compound; symmetry; system; theory; remark; result
tetragonal STO; -; Ag on the Ti site, 0 charge state, S = 1/2, symmetry close to C1; DD-PBE0 on HSE06 geometries; "this charge is never the stable one; some of the distortion may be the host's own"; "summed spin population Σρ(Ag) 0.36 electrons; summed spin population Σρ(O) 0.58 electrons; summed spin population Σρ(Sr) -0.01 electrons; summed spin population Σρ(Ti) 0.06 electrons"
zincblende Si0.5Ge0.5; -; Ag on the Si site, ordered alloy, charge state -1, S = 1, approximate C3v symmetry; DD-PBE0 on HSE06 geometries; the ground state is unsure; "summed spin population Σρ(Ag) 0.27 electrons; summed spin population Σρ(Ge) 1.15 electrons; summed spin population Σρ(Si) 0.57 electrons"
wurtzite zinc oxide; P63mc, No. 186; Ag on the Zn site paired with an O monovacancy, charge state 0, total spin 1/2, point group approx. Cs; PBEsol on HSE06 geometries; this charge is never the stable one; "summed spin population Σρ(Ag) 0.15 electrons; summed spin population Σρ(O) 0.46 electrons; summed spin population Σρ(Zn) 0.38 electrons"
beta-Si3N4; P63/m; Ag on Si's site, charge -1, spin 1, about Cs symmetry; PBEsol on HSE06 geometries; -; "summed spin population Σρ(Ag) 0.58 electrons; summed spin population Σρ(N) 1.33 electrons; summed spin population Σρ(Si) 0.09 electrons"
3C-SiC; F-43m; Ag on Si's site, 3C polytype, charge -2, spin 1/2, about C3v symmetry; DD-PBE0 on HSE06 geometries; -; "summed spin population Σρ(Ag) 0.19 electrons; summed spin population Σρ(C) 0.73 electrons; summed spin population Σρ(Si) 0.08 electrons"